Within PBEsol, Cs2 F4 O2 Te1 [C2/m] is found to have a shear modulus (Hill average) of 8.72 GPa, a Young's modulus (Hill average) of 22.83 GPa, a Poisson's ratio (Hill average) of 0.308, a longitudinal speed of sound in a polycrystal of 2.562 km/s and a transverse speed of sound in a polycrystal of 1.348 km/s.
In2 P1 Sb1 [P-3m1] was studied in PET-OMat-S (machine-learned potential), where its shear modulus (Hill average) equals 13.19 GPa, its Young's modulus (Hill average) equals 36.41 GPa, its elastic constant C11 equals 65.34 GPa, its elastic constant C12 equals 48.83 GPa, its elastic constant C13 equals 39.32 GPa and its elastic constant C33 equals 69.00 GPa.
Al1 Cs2 F1 H4 [P4/mmm] was studied in SevenNet-l3i5 (machine-learned potential), where its shear modulus (Hill average) equals 9.98 GPa, its Young's modulus (Hill average) equals 24.35 GPa, its elastic constant C11 equals 21.13 GPa, its elastic constant C12 equals 1.32 GPa, its elastic constant C13 equals 12.95 GPa and its elastic constant C33 equals 63.66 GPa.
Within PET-OMat-S (machine-learned potential), Ag1 As1 Ga2 Se2 [F222] is found to have a shear modulus (Hill average) of 22.82 GPa, a Young's modulus (Hill average) of 59.77 GPa, a Poisson's ratio (Hill average) of 0.310, a longitudinal speed of sound in a polycrystal of 3.964 km/s, a transverse speed of sound in a polycrystal of 2.082 km/s and an elastic Debye temperature of 236.3 K.